First-principles data

## low-density a-InGaZnO4 (ρ = 4.75 g/cm³), In atom (neighbours O at 2.09, 2.11, 2.12 and 2.22 Å; nearest metal Ga at 3.08 Å; 1.76 Å from the defect) at an O vacancy (charge +1; the missing O was bonded to 1 In and 2 Ga; nearest metals In at 1.8 Å, Ga at 1.8 Å, Ga at 2.8 Å, Ga at 3.2 Å and Zn at 3.6 Å)
LAK on r2SCAN geometries results
remark: a learned potential made the glass; this form is never the stable one in HSE06
s-channel spin population in the atom's projector augmented-wave sphere: 0.045 electrons
p spin population ρp inside the atom's PAW sphere: 0.041 electrons
d-projected spin population within the atomic PAW sphere: 0.010 electrons